Computed values

Crystal  Case  Functional  m_Co, magnetic moment of the Co solute [μB]
Co solute at the fcc Rh Σ7 (321)[$\bar{1}$11] STGB  replacing Rh, 1.23 solute atoms per nm²  DFT (PBEsol)  1.47